Si0.5Ge0.5(100)-(2×1) with one F per dimer atom, etch step H(g) → H (on its neighbour Si), with the surface's Ge-Si parted (the first reaction of H• near the Ge-Si back bond of (*Si)2GeF2; once the site has reacted with 1 F2), near the site: one Si atom starts bonded to Si at 2.35, Ge at 2.39, Ge at 2.39, Ge at 2.40 Å, 1.22 nm² cell by r²SCAN+rVV10 (remark: one random arrangement of the alloy) => zero-point correction to the reaction energy (from the separated reactants to the product) 0.18 eV
monoclinic HfO2 in P21/c, Al on Hf's site next to Ta on Hf's site, charge +1, spin 1/2, about C1 symmetry by r²SCAN on HSE06 geometries (remark: a lower, rearranged state exists) => net spin on all the Al atoms -0.01 electrons, net spin on all the Hf atoms -0.03 electrons, net spin on all the O atoms 1.04 electrons, net spin on all the Ta atoms 0.00 electrons
Pd2Si in P-62m, interstitial cadmium (Cd_i) diffusion by optB86b-vdW on r²SCAN geometries (remark: not checked against measurements; the whole cell distorts, so it may depend on the cell's size; a lower path may be missing) => migration barrier (within the (001) plane) 3.81 eV, upper bound on the migration barrier (in all three dimensions) 3.98 eV, solution energy at the highest saddle (against bulk Cd) 4.58 eV
Si vacancy near the interface of SiO2 on the (11-20) face of 4H-SiC, in 4H-SiC, 6.8 Å from interface 1, site coordinated by 4 C by TASK (remark: one site in one model; shallow levels aren't counted; the defect moves or rebonds away from this site) => stable charge with the Fermi level at the VBM of 4H-SiC 2 e, stable charge with the Fermi level at the CBM of 4H-SiC -3 e
InGaZnO4 (amorphous, low density, 5.24 g/cm³), O atom (neighbours Ga at 1.87 Å (which has 4 O), Zn at 1.89 Å (3 O), Zn at 2.06 Å (4 O), Zn at 2.12 Å (4 O); 3.26 Å from the defect) at an O vacancy (charge +2; the missing O was bonded to 2 Ga and 2 Zn; nearest metals Zn at 1.8 Å, Zn at 2.5 Å, Ga at 2.5 Å, Ga at 2.6 Å and Zn at 3.5 Å), broadened by 1 eV, energy scale aligned to the experimental peak of ZnO by r²SCAN with half a core hole (remark: such values missed their lab check; a learned potential made the glass; includes a lasting rearrangement of the glass) => onset of the O K-edge absorption (where the cross-section reaches 0.25 Mb) 532.24 eV, centroid of the O K-edge absorption (over 528 to 548 eV) 539.30 eV, peak energy of the O K-edge absorption (1st of 4 peaks) 534.7 eV, peak energy of the O K-edge absorption (2nd of 4 peaks) 537.7 eV, peak energy of the O K-edge absorption (3rd of 4 peaks) 541.7 eV, peak energy of the O K-edge absorption (4th of 4 peaks) 547.3 eV
NiSi in Pnma, free-standing 3 nm thick (010) film, 18 atomic layers, with 3.5 N atoms/nm² adsorbed in an ordered layer on the top face, 300 K, current along [100] by RPBE on rescaled r²SCAN geometries (remark: not checked against measurements) => ballistic conductance per width (Fermi level shifted by -0.2 eV) 18.3 G₀/nm, ballistic conductance per width (Fermi level shifted by -0.1 eV) 18.6 G₀/nm, ballistic conductance per width (Fermi level shifted by +0.1 eV) 21.0 G₀/nm, ballistic conductance per width (Fermi level shifted by +0.2 eV) 22.0 G₀/nm
amorphous indium-gallium oxide (3:1 In:Ga), O atom (bonded to 3 In at 2.08 to 2.12 Å), pristine, quenched model 5 by LAK on r²SCAN geometries (remark: such values missed their lab check; a learned potential made the glass) => quadrupole coupling C_Q of ¹⁷O 3.77 MHz
Cu on the Mo site at the coincidence interface between tetragonal MoSi2(110) and N-terminated TiN(111), 0.71 nm² of interface per solute atom, surface cell ratio 4:9, relative rotation 0.1°, residual TiN strain 0.9% / 0.6% by r²SCAN (remark: not checked against measurements; an idealized interface, with no sites tried inside the TiN; the fracture surfaces are metastable) => free-surface segregation energy from a substitutional site in bulk MoSi2 (negative if bound) (solute on the MoSi2 fracture surface) -4.12 eV
amorphous Al2O3 on amorphous InGaZn4O7, O atom (bonded to 2 Al at 1.80 to 1.97 Å, 1 Ga at 1.89 Å and 1 Zn at 2.19 Å; 4.6 Å from the defect's centre; 0.4 Å into the amorphous Al2O3 from the interface) at an O vacancy (charge +2; 1.4 Å into the amorphous InGaZn4O7 from the interface) in a stack by HSE06 ΔSCF (remark: atoms' shifts narrowly missed their lab check; one small model of the interface) => core-level O 1s binding-energy shift (relative to the mean line inside the amorphous Al2O3 without the defect) 1.51 eV
2H-MoS2 in P63/mmc, C on S's site next to C on S's site, 2H polytype, at the measured lattice, charge 0, D3h symmetry by RPBE => bond length C-C (at the defect) 1.732 Å
AlN, titanium–magnesium defect pair (Ti_Al–Mg_Al), charge +1, spin 1/2, about Cs symmetry, nucleus: Mg with 4 N at 1.98 to 2.21 Å, part of the defect, 2.21 Å from the atom with the most spin by r²SCAN on HSE06 geometries (remark: the isotropic part lacks core polarization) => isotropic ²⁵Mg hyperfine coupling a 6.87 MHz, axial ²⁵Mg hyperfine coupling b (A∥ = a + 2b) -1.80 MHz
amorphous Si2N2O with NH2, OH and NH surface densities of 1.7, 3.4 and 3.4 nm⁻², respectively, etch step (*NH)2(*O)SiF + HF(g) → (*NH)(*O)SiF2 + *NH2 (HF breaking the Si-N back bond), reactant geometry at the Si center: r(Si-F) = 1.59 Å, r(Si-O) = 1.64 Å, r(Si-N) = 1.69, 1.71 Å, the 1.71 Å bond dissociates, in-plane cell area 1.18 nm² by transition-state theory on RPBE//r²SCAN+rVV10 (remark: r2SCAN+rVV10 missed its lab check on barriers; a higher saddle may lie on the way; its edge-sharing tetrahedra may be unusually reactive; one patch of a glass that a learned potential made; one site of one small amorphous model; the surface is metastable, as it has a lower form) => log10 of the rate constant of crossing the barrier in s⁻¹ (from the adsorbed state, 25 °C) -8.7, log10 of the rate constant of crossing the barrier in s⁻¹ (from the adsorbed state, 250 °C) 0.5, log10 of the rate constant of crossing the barrier in s⁻¹ (from the adsorbed state, 600 °C) 5.3
B interstitial at the tetragonal-MoSi2(110)/Ru(0001) CSL interface, Γ = 1/1.24 atoms/nm², 7:19 interface supercell, twisted by 4.2°, Ru lattice strained 1.6% and 1.3% by RPBE (remark: the same calculation in r2SCAN missed its lab check; an idealized interface, with no sites tried inside the Ru; the conductor would break within itself first) => Rice-Wang change in the work of separation per solute atom (negative if embrittling) (solute on the MoSi2 fracture surface) 0.18 eV
bare GaAs(110) slab, etch step NF3(g) → F (on 1 Ga) + NF2 (on 1 As) (NF3 breaking its N-F bond), cell area 1.35 nm² by transition-state theory on HSE06-D3(BJ)//r²SCAN+rVV10 (remark: not checked against measurements) => log10 of the rate of crossing the barrier in s⁻¹ (from the gas at 1 Torr, per free site, 25 °C) -1.3, log10 of the rate of crossing the barrier in s⁻¹ (from the gas at 1 Torr, per free site, 250 °C) 0.3, log10 of the rate of crossing the barrier in s⁻¹ (from the gas at 1 Torr, per free site, 600 °C) 1.3, log10 of the rate constant of crossing the barrier in s⁻¹ (from the adsorbed state, 25 °C) 6.8, log10 of the rate constant of crossing the barrier in s⁻¹ (from the adsorbed state, 250 °C) 9.3
gaseous Ga(OH)(Me-amd)2, name: bis(N,N'-dimethylacetamidinato)(hydroxo)gallium by G0W0@ωB97X-D3(BJ)//ωB97X-D3(BJ) (remark: not checked against measurements) => binding energy of occupied level 8 (counted from the highest, with levels of like energy grouped) 12.3 eV, binding energy of occupied level 9 (counted from the highest, with levels of like energy grouped) 13.5 eV, binding energy of occupied level 10 (counted from the highest, with levels of like energy grouped) 14.0 eV, binding energy of occupied level 11 (counted from the highest, with levels of like energy grouped) 14.3 eV, binding energy of occupied level 12 (counted from the highest, with levels of like energy grouped) 14.4 eV, binding energy of occupied level 13 (counted from the highest, with levels of like energy grouped) 14.6 eV
C2H5 adsorbate on the Al/Ru-terminated RuAl(110) facet by rev-vdW-DF2 (remark: this method missed its lab check) => formation energy (against CH4(g) and H2(g)) 0.79 eV